First-principles data

Q: What does HSE06 give for a (001)-oriented HfTi2VO8 surface in Immm (9.9 Å thick film)?
A: The largest local spin magnetic moment μ_spin is 0.855 Bohr magnetons.

Q: What does HSE06 give for a (100)-oriented RbNa2SbO4 surface in I-42m (8.9 Å thick film)?
A: The ionization energy is 7.3 eV.

Q: What does HSE06 give for an Ag-on-In substitution in LaNi2In in Pmma (1/8 substitution)?
A: The density of states N(E) averaged over approximately EF ± 0.4 eV is 0.424 states/eV per atom.

Task: estimate the HSE06 result for the (010) surface of Ni3Si4 in C2/m (7.2 Å film) (remark: doubtful: it includes the strain energy of another functional's geometry).
Answer: γ_surf 1.8 J m⁻²